DFT results

formula  space group  system  functional  calculated bandgap energy [eV]
TaHfW2N4  #25  Pmm2 configuration, 22% heteroatomic pairs  WC  0.00